- Ge2 Nd2 Zn15 [R$\bar{3}$m, #166]: r2SCAN unscreened plasma frequency 4.05 eV, rms electron group velocity at E$_{F}$ 6.73 ×10⁵ m/s, resistivity–mean free path product (ρλ) 22.1 ×10⁻¹⁶ Ω m², minimum plasma frequency 4.05 eV, largest principal plasma frequency 4.07 eV, product of bulk resistivity and mean free path (ρ$_{0λ}$) along the optimal axis 21.9 ×10⁻¹⁶ Ω m²